Calculated properties

r2SCAN predicts that the (001) surface of SrAgCrTe3 in P21/m (9.4 Å thin film) has a net magnetic moment μ of 0.51 μB per atom.
r2SCAN gives Co2PdPtNi8 in C2/m a net magnetic moment μ of 0.90 μB per atom.
PBEsol gives the point defect Hg(Ga) in Ti3Cu2Ga in P4/mmm (substituted fraction x = 1/4) a substitution energy E_sub of 1.18 eV.
PBEsol+SOC gives the (111) surface of fluorite-type neptunium dihydride (11.8 Å thin film) (remark: not the ground state; doubtful: differences from other cells or methods may come from unequal k-meshes, smearings or other settings) a density of states within about 0.2 eV of the Fermi energy of 1.450 states/eV per atom, a maximum local spin moment of 3.495 μ_B and a maximum on-site orbital magnetic moment (absolute value) of 2.895 μ_B.